A Sr interstitial in SrCa2Te3 (Immm) (at the defect's most favorable μ limit) was studied in r2SCAN+rVV10 with HSE06 band edges (remark: further charges may be stable), where its formation energy ΔEf with the Fermi level at the center of the bandgap equals 1.54 eV.
Within r2SCAN with HSE06 band edges, F incorporated on the O sublattice in K2CdO2 (Pbcn) (at the defect's most favorable μ limit) (remark: further charges may be stable) is found to have a formation energy ΔEf with the Fermi level at the center of the bandgap of 0.34 eV.